hexagonal yttrium iron cobalt carbide (Y2Fe3Co4C3) in P6/mmm
functional: DFT-PBE
net magnetic moment μ: 0.46 μB/atom

monoclinic magnesium copper oxide (Mg3Cu5O8) in Pm
functional: DFT-PBE
net magnetic moment μ: 0.14 μB/atom